Calculated properties

Q: What does hybrid DFT (HSE06) give for S substituting for Si in 4H-carborundum (4H polytype, charge -1, spin 1/2, on the quasi-cubic site of Si, about Cs symmetry, nucleus: C with 3 Si at 1.86 to 1.88 Å and 1 S at 1.92 Å, with the most spin, mean of 2 alike)?
A: The isotropic ¹³C hyperfine coupling constant is 119 MHz, the ¹³C anisotropic hyperfine parameter b (A∥ = a + 2b) is 17.3 MHz, the net unpaired spin inside the atomic Voronoi polyhedron is 0.202 electrons, the atomic s spin population ρs (PAW sphere) is 0.019 electrons and the PAW-sphere p spin population of the atom is 0.099 electrons.

Q: What does hybrid DFT (HSE06) give for a substitutional Y dopant in cubic diamond (carbon) (charge +2, spin 3/2, about C3v symmetry, nucleus: C with 4 C at 1.52 to 1.54 Å, 3.57 Å from the atom with the most spin, mean of 6 alike) (remark: the ground state is unsure)?
A: The isotropic ¹³C hyperfine coupling constant is 4.87 MHz, the ¹³C anisotropic hyperfine parameter b (A∥ = a + 2b) is 0.85 MHz, the net unpaired spin inside the atomic Voronoi polyhedron is 0.018 electrons, the atomic s spin population ρs (PAW sphere) is 0.002 electrons and the PAW-sphere p spin population of the atom is 0.011 electrons.